Calculated properties

crystal & system & theory & remark & isotropic part of the ⁶⁷Zn hyperfine interaction [MHz] & principal ⁶⁷Zn hyperfine coupling constant of smallest magnitude [MHz] & intermediate-magnitude principal value of the ⁶⁷Zn hyperfine tensor [MHz] & principal ⁶⁷Zn HFCC (largest in magnitude) [MHz] \\
\hline
amorphous oxide of Ga and Zn in the atomic ratio 1:2 & Zn atom (neighbours O at 1.88, 1.92 and 2.05 Å; nearest metal Zn at 2.66 Å; 2.2 Å from the defect) at an O vacancy (charge +1; the missing O was bonded to 1 Ga and 2 Zn; nearest metals Ga at 1.9 Å, Zn at 2.2 Å, Zn at 2.3 Å, Zn at 3.3 Å and Zn at 3.4 Å) & LAK on r2SCAN geometries & not checked against measurements; a learned potential made the glass; the isotropic part lacks core polarization; this form is never the stable one in HSE06 & 12.7 & 8.8 & 11.6 & 17.7 \\
amorphous oxide of Ga and Zn in the atomic ratio 1:1 & Zn atom (neighbours O at 1.90, 1.92 and 2.00 Å; nearest metal Ga at 2.63 Å; 4.88 Å from the defect) at an O vacancy holding one H (charge 0; as H on metal; the missing O was bonded to 1 Ga and 2 Zn; nearest metals Zn at 1.5 Å, Zn at 2.1 Å, Ga at 2.7 Å, Ga at 3.0 Å and Ga at 3.4 Å) & LAK on r2SCAN geometries & not checked against measurements; a learned potential made the glass; the isotropic part lacks core polarization; this form is never the stable one in HSE06 & 162 & 147 & 152 & 186 \\